DFT results

formula  space group  functional  result
ordered TiTe0.5Se0.5  No. 14  r2SCAN  mean Ti Bader volume 12.0 Å^3; mean Te Bader volume 31.6 Å^3; mean Se Bader volume 25.3 Å^3
Co1 Si4  No. 139  r2SCAN  colour parameter L* 78; a* 1; CIELAB b* 4; CIELAB chroma C* 4